Calculated properties

Crystal, System, Method, Remark, Result
clean TiN(100) surface, "tricarbonyl(trimethylenemethane)ruthenium adsorbed on a full inhibitor layer of butylphosphonic acid (bound by BuPO3H2 → PC4H10O3* + ½ H2; 5.6 per nm²), 1.78 nm² cell, gas at 10 Pa", transition-state theory on optB88-vdW//r2SCAN+rVV10, not checked against measurements; its electronic state is in doubt; with estimated vibrations, "log10 of the equilibrium fractional coverage by the intact molecule at 250 °C, ignoring reactions -9.9"
pristine Cu(111), "H2O adsorbed on a full inhibitor layer of pyridine (bound by pyridine → C5H4N* + ½ H2; 4.7 per nm²), 1.48 nm² cell, gas at 10 Pa", transition-state theory on rev-vdW-DF2//r2SCAN+rVV10, r2SCAN+rVV10 missed its lab check on layers' densities and losses, "log10 of the equilibrium fractional coverage by the intact molecule at 250 °C, ignoring reactions -8.6"
"hydroxylated m-ZrO2(-111), bridging OH coverage 4.5 nm⁻²", "MoCl5 adsorbed on a full inhibitor layer of (dimethylamino)trimethylsilane (bound by SiMe3(NMe2) + H* → SiC3H9* + C2H7N; 3.0 per nm²), 1.33 nm² cell, gas at 10 Pa", transition-state theory on HSE06-D3(BJ)//r2SCAN+rVV10, not checked against measurements; with estimated vibrations, "log10 of the equilibrium fractional coverage by the intact molecule at 400 °C, ignoring reactions -9.4"
"amorphous Si3N4 film surface with NH2 and NH site densities of 4.3 and 4.3 nm⁻², respectively", "HfCl4 adsorbed on a full inhibitor layer of trichloro(propyl)silane (bound by Si(nPr)Cl3 + H* → SiC3H7Cl2* + HCl; 2.6 per nm²), less one molecule per cell,, 1.16 nm² cell, gas at 10 Pa", transition-state theory on HSE06-D3(BJ)//r2SCAN+rVV10, not checked against measurements; one patch of a glass that a learned potential made; the slab has a lower form; with estimated vibrations, "log10 of the equilibrium fractional coverage by the intact molecule at 250 °C, ignoring reactions -8.4"
"silicon (100) surface, 2×1 dimer reconstruction, with one hydrogen atom on each dimer atom", "dicarbonyl(cyclopentadienyl)(ethyl)ruthenium adsorbed, 1.18 nm² cell, gas at 10 Pa", transition-state theory on r2SCAN+rVV10, not checked against measurements, "log10 of the equilibrium fractional coverage by the intact molecule at 250 °C, ignoring reactions -9.4"
pristine W(110), "tetrakis(tert-butoxo)hafnium adsorbed on a full inhibitor layer of (dimethylamino)trimethylsilane (bound by SiMe3(NMe2) → SiC5H14N* + ½ H2; 2.0 per nm²), less one molecule per cell,, 1.48 nm² cell, gas at 10 Pa", transition-state theory on optB88-vdW//r2SCAN+rVV10, not checked against measurements; with estimated vibrations, "log10 of the equilibrium fractional coverage by the intact molecule at 250 °C, ignoring reactions -2.2"
bare Pt(111), "HfCl4 adsorbed on a full inhibitor layer of ethanol (bound by EtOH → C2H5O* + ½ H2; 4.2 per nm²), 1.67 nm² cell, gas at 10 Pa", transition-state theory on optB88-vdW//r2SCAN+rVV10, not checked against measurements; the reference layer relaxed to a lower form; with estimated vibrations, "log10 of the equilibrium fractional coverage by the intact molecule at 250 °C, ignoring reactions -0.3"
a-HfO2 slab with 6.7 surface OH per nm², "(cyclopentadienyl)tris(dimethylamido)hafnium adsorbed on a full inhibitor layer of aniline (bound by aniline + OH* → C6H6N* + H2O; 4.2 per nm²), less one molecule per cell,, 1.19 nm² cell, gas at 10 Pa", transition-state theory on HSE06-D3(BJ)//r2SCAN+rVV10, not checked against measurements; one patch of a glass that a learned potential made; with estimated vibrations, "log10 of the equilibrium fractional coverage by the intact molecule at 250 °C, ignoring reactions -7.5"